transition state in the aqueous cleavage of the Zr-O bond of Zr(OH)2F-OZr(OH)3 (a cluster model of ZrO2) by acid hydrolysis with H3O⁺, 3 further explicit waters, etchant at 1 mol/L, hydrolysis; at this point: Zr-O breaks by ωB97M-V/SMD//B3LYP-D4 -> Zr-O Wiberg bond order (bond to the leaving group) 0.05, intrinsic atomic orbital charge on the central Zr 1.87 e, intrinsic atomic orbital charge on the leaving O -0.81 e
intermediate of the ZrF<sub>3</sub>-OZr(OH)<sub>3</sub> + F⁻ reaction (Zr–O cleavage, aqueous, ZrO<sub>2</sub> cluster model), 3 further explicit waters, etchant at 1 mol/L, a path on which the metal first binds the new group; at this point: with the bond whole and a new group other than water on the metal by ωB97M-V/SMD//B3LYP-D4 -> Zr-O Wiberg bond order (bond to the leaving group) 0.44, intrinsic atomic orbital charge on the central Zr 1.85 e, intrinsic atomic orbital charge on the leaving O -0.84 e
third transition state in the aqueous cleavage of the Zr-O bond of Zr(OH)3-OSi(OH)3 (a cluster model of a silicate of Zr) by HCl, 3 further explicit waters, etchant at 1 mol/L, its parts already together, a path on which the metal first binds the new group; at this point: Zr-O breaks by ωB97M-V/SMD//B3LYP-D4 (remark: the vibrations don't confirm a saddle) -> Zr-O Wiberg bond order (bond to the leaving group) 0.04, intrinsic atomic orbital charge on the central Zr 1.71 e, intrinsic atomic orbital charge on the leaving O -0.93 e
third intermediate in the aqueous cleavage of the Zr-O bond of Zr(OH)3-OZr(OH)3 (a cluster model of ZrO2) by H2PO4⁻, 3 further explicit waters, etchant at 1 mol/L, a path on which the metal first binds the new group; at this point: with the bond whole and a new group other than water on the metal by ωB97M-V/SMD//B3LYP-D4 -> Zr-O Wiberg bond order (bond to the leaving group) 0.41, intrinsic atomic orbital charge on the central Zr 1.72 e, intrinsic atomic orbital charge on the leaving O -0.83 e
the fourth transition state in the aqueous cleavage of the Zr-O bond of ZrF3-OZr(OH)3 (a cluster model of ZrO2) by H2O2 (keeping its O-O bond), 3 further explicit waters, etchant at 1 mol/L, a path on which the metal first binds the new group; at this point: 2 H transfers by ωB97M-V/SMD//B3LYP-D4 -> Zr-O Wiberg bond order (bond to the leaving group) 0.34, intrinsic atomic orbital charge on the central Zr 1.87 e, intrinsic atomic orbital charge on the leaving O -0.77 e
third TS of the aqueous Zr(OH)<sub>3</sub>-OZr(OH)<sub>3</sub> + H<sub>2</sub>SO<sub>4</sub> reaction (Zr-O bond-breaking pathway, cluster model of ZrO<sub>2</sub>), 3 further explicit waters, etchant at 1 mol/L, its parts already together, a path on which the metal first binds the new group; at this point: Zr-O breaks by ωB97M-V/SMD//B3LYP-D4 -> Zr-O Wiberg bond order (bond to the leaving group) 0.05, intrinsic atomic orbital charge on the central Zr 1.81 e, intrinsic atomic orbital charge on the leaving O -0.69 e
intermediate minimum along the reaction coordinate for Zr–O scission by HCl in the water-solvated ZrO<sub>2</sub> model cluster ZrF<sub>3</sub>-OZr(OH)<sub>3</sub>, 3 further explicit waters, etchant at 1 mol/L, its parts already together, a path on which the metal first binds the new group; at this point: with the bond whole and a new group other than water on the metal by ωB97M-V/SMD//B3LYP-D4 -> Zr-O Wiberg bond order (bond to the leaving group) 0.53, intrinsic atomic orbital charge on the central Zr 1.76 e, intrinsic atomic orbital charge on the leaving O -0.81 e, Zr-Cl Wiberg bond order (new bond) 0.71
first transition state of Zr-O bond breaking in the aqueous etching of ZrO<sub>2</sub> by HCl (modeled with the Zr(OH)<sub>3</sub>-OZr(OH)<sub>3</sub> cluster), 3 further explicit waters, etchant at 1 mol/L, its parts already together, a path on which the metal first binds the new group; at this point: Zr-Cl forms by ωB97M-V/SMD//B3LYP-D4 -> Zr-O Wiberg bond order (bond to the leaving group) 0.51, intrinsic atomic orbital charge on the central Zr 1.76 e, intrinsic atomic orbital charge on the leaving O -0.82 e, Zr-Cl Wiberg bond order (forming bond) 0.13
INT2 for Zr–O cleavage by H<sub>2</sub>SO<sub>4</sub> in the ZrO<sub>2</sub> cluster model Zr(OH)<sub>3</sub>-OZr(OH)<sub>3</sub> in aqueous solution, 3 further explicit waters, etchant at 1 mol/L, its parts already together, a path on which the metal first binds the new group; at this point: with the bond whole and a new group other than water on the metal by ωB97M-V/SMD//B3LYP-D4 -> Zr-O Wiberg bond order (bond to the leaving group) 0.18, intrinsic atomic orbital charge on the central Zr 1.73 e, intrinsic atomic orbital charge on the leaving O -0.68 e